Calculated properties

1. ABC-type thermal ALD of Ru on Ru(0001) (A = Ru(CO)5, B = NH3, C = H2), doses: 10 Pa for 2 s then 100 Pa for 10 s then 100 Pa for 10 s, with 5 s purges: a mean-field microkinetic model on r2SCAN+rVV10//rev-vdW-DF2 (worse than guessing on published processes) (remark: this model missed its lab check; the model has no sink for the precursor's carbon, so any that stays limits growth; unlimited, CVD-like growth from an endless supply of gas) net Ru growth per cycle (100 °C) 0.24 atoms/nm²